{"compound": "CHfNZr", "space_group": "P3m1, No. 156", "method": "PET-OMat-S (machine-learned potential)", "lowest optical phonon at the zone centre (negative if imaginary) [cm⁻¹]": 101.4}
{"compound": "Ca3Pd2Ag", "space_group": "P4/mmm", "method": "DFT (PBEsol)", "lowest optical phonon at the zone centre (negative if imaginary) [cm⁻¹]": 65.14}
{"compound": "LaYGeSe", "space_group": "R3m", "method": "DFT (PBEsol)", "lowest optical phonon at the zone centre (negative if imaginary) [cm⁻¹]": 111.9}
{"compound": "CdS2Te3Zn4", "space_group": "Cm, No. 8", "method": "DFT (PBEsol)", "lowest optical phonon at the zone centre (negative if imaginary) [cm⁻¹]": 45.26}